| formula | system | functional | WBI(Sc–O_leaving) | intrinsic atomic orbital partial charge on the central scandium atom [e] | q<sub>IAO</sub>(leaving O) [e] |
|---|---|---|---|---|---|
| transition state in the aqueous cleavage of the Sc-O bond of Sc(OH)2(H2O)-OSi(OH)3 (a cluster model of a silicate of Sc) by water | 3 further explicit waters, in pure water, hydrolysis; at this point: Sc-O breaks | ωB97M-V/SMD//B3LYP-D4 | 0.06 | 1.39 | -0.90 |